Computed values

* molybdenum [Im3̄m], randomly placed Cu atoms on Mo sites, 12.0 per 100 lattice sites: PBEsol shortest Cu–Cu distance 2.56 Å, minimum Cu–Mo nearest-neighbor distance 2.61 Å, shortest Mo–Mo distance 2.56 Å